Simulation summary

Task: estimate the DD-RSH-CAM result for a niobium dopant on a gallium site in AlGaSb2 in P-4m2, no. 115 (ordered alloy).
Answer: closest niobium–antimony distance, charge state 0 2.72 angstrom and Nb displacement from the ideal lattice site, charge state 0 0.04 angstrom